Task: estimate the RPBE//PBE0-D3(BJ) result for the gas-phase reaction SiH2Cl2 → SiH2Cl + Cl (remark: not checked against measurements).
Answer: heat of reaction, ΔH, at 298 K 422.7 kJ mol⁻¹

Q: What does optB88-vdW//PBE0-D3(BJ) give for the gas-phase reaction Zr(N(CH3)2)3Cp → Zr(N(CH3)2)2(CH3N)Cp + CH3 (remark: not checked against measurements)?
A: The heat of reaction, ΔH, at 298 K is 310.2 kJ mol⁻¹.

Task: estimate the CCSD(T)//PBE0-D3(BJ) result for the gas-phase reaction In(hfac) + H2O → In(OH) + Hhfac (hfac: hexafluoroacetylacetonato) (remark: not checked against measurements).
Answer: ΔrH(298 K) 97.3 kJ mol⁻¹

Task: estimate the PBE0-D3(BJ)//ωB97X-D3(BJ) result for the gas-phase silylation CuCl + Si2H6 → Cu(SiH3) + SiH3Cl (remark: not checked against measurements).
Answer: reaction enthalpy ΔH_r (298 K) -24.9 kJ mol⁻¹

Task: estimate the CCSD(T)//PBE0-D3(BJ) result for the gas-phase reaction As(OtBu)3 + H2O → As(OH)(OtBu)2 + tBuOH (remark: not checked against measurements).
Answer: ΔrH(298 K) 2.6 kJ mol⁻¹

Task: estimate the ωB97M-V//PBE0-D3(BJ) result for the gas-phase reaction SbH2(NiPr2) → SbH2(NHiPr) + propene (remark: not checked against measurements).
Answer: ΔrH(298 K) 62.1 kJ mol⁻¹, Gibbs energy change on reaction at 298 K and 1 bar 6 kJ mol⁻¹, Gibbs energy change on reaction at 500 K and 1 bar -34 kJ mol⁻¹ and Gibbs energy change on reaction at 700 K and 1 bar -73 kJ mol⁻¹

Q: What does PBE0-D3(BJ)//ωB97X-D3(BJ) give for the gas-phase abstraction HfCl4 + SiH3 → HfCl3 + SiH3Cl (remark: the same calculation in ωB97M-V missed its lab check on transition metals' reaction enthalpies; strong spin-orbit coupling is left out)?
A: The reaction enthalpy ΔH_r (298 K) is 47.4 kJ mol⁻¹.

Task: estimate the r2SCAN-D4//PBE0-D3(BJ) result for the gas-phase reaction ZnI2 + NH3 → ZnI(NH2) + HI (remark: not checked against measurements).
Answer: ΔrH(298 K) 127.7 kJ mol⁻¹

Q: What does CCSD(T)//PBE0-D3(BJ) give for the gas-phase reaction Al(EtCp)(CH3)2 → Al(CH3)3 + cyclo[C(CH2)CHCHCHCH] (remark: not checked against measurements)?
A: The heat of reaction, ΔH, at 298 K is 142.4 kJ mol⁻¹.

Q: What does ωB97M-V//PBE0-D3(BJ) give for the gas-phase reaction AlH2(NHtBu) → AlH2(NH2) + Me2C=CH2 (remark: not checked against measurements)?
A: The ΔrH(298 K) is 58.2 kJ mol⁻¹, the Gibbs energy change on reaction at 298 K and 1 bar is 7 kJ mol⁻¹, the Gibbs energy change on reaction at 500 K and 1 bar is -29 kJ mol⁻¹ and the Gibbs energy change on reaction at 700 K and 1 bar is -64 kJ mol⁻¹.

Q: What does ωB97M-V//PBE0-D3(BJ) give for the gas-phase reaction SiF2 → SiF + F?
A: The heat of reaction, ΔH, at 298 K is 647.5 kJ mol⁻¹.

Q: What does ωB97M-V//PBE0-D3(BJ) give for the gas-phase reaction GeH3(iBu) → GeH4 + Me2C=CH2 (remark: not checked against measurements)?
A: The ΔrH(298 K) is 89.4 kJ mol⁻¹, the Gibbs energy change on reaction at 298 K and 1 bar is 49 kJ mol⁻¹, the Gibbs energy change on reaction at 500 K and 1 bar is 20 kJ mol⁻¹ and the Gibbs energy change on reaction at 700 K and 1 bar is -8 kJ mol⁻¹.

Q: What does optB88-vdW//PBE0-D3(BJ) give for the gas-phase reaction SiCl(CH3)3 → SiCl(CH2)(CH3)2 + H (remark: not checked against measurements)?
A: The heat of reaction, ΔH, at 298 K is 418.7 kJ mol⁻¹.

Task: estimate the ωB97M-V//PBE0-D3(BJ) result for the gas-phase reaction In(iPr-fmd)3 + NH3 → In(NH2)(iPr-fmd)2 + HiPr-fmd (iPr-fmd: N,N'-diisopropylformamidinato) (remark: not checked against measurements).
Answer: ΔrH(298 K) 84.3 kJ mol⁻¹, Gibbs energy change on reaction at 298 K and 1 bar 56 kJ mol⁻¹, Gibbs energy change on reaction at 500 K and 1 bar 35 kJ mol⁻¹ and Gibbs energy change on reaction at 700 K and 1 bar 14 kJ mol⁻¹

Q: What does r2SCAN-D4//PBE0-D3(BJ) give for the gas-phase reaction InH2(NCO) → InH + HNCO (remark: not checked against measurements)?
A: The ΔrH(298 K) is 85.9 kJ mol⁻¹.

Q: What does CCSD(T)//PBE0-D3(BJ) give for the gas-phase reaction AsH2(NHMe) → AsH3 + HN=CH2 (remark: not checked against measurements)?
A: The ΔrH(298 K) is 67.5 kJ mol⁻¹.